First-principles data

| formula | system | theory | remark | U_eff = E(q+1) + E(q−1) − 2E(q) at q = +1 [eV] | U_eff = E(q+1) + E(q−1) − 2E(q) at q = 0 [eV] | U_eff = E(q+1) + E(q−1) − 2E(q) at q = -1 [eV] |
|---|---|---|---|---|---|---|
| C at an interstitial site near the interface between (11-20)-oriented 4H-SiC and its SiO2 overlayer | depth 6.3 Å in 4H-SiC (interface 2), coordination 1C+2Si for q = +2, 1C+3Si for q = -2 | TASK | one site in one model; the same calculation in HSE06 missed its lab check | 0.52 | 0.69 | 0.42 |